Simulation summary

V2Re2C3 (C2/m)
functional: PET-OMat-S (machine-learned potential)
formation energy: -0.13 eV/atom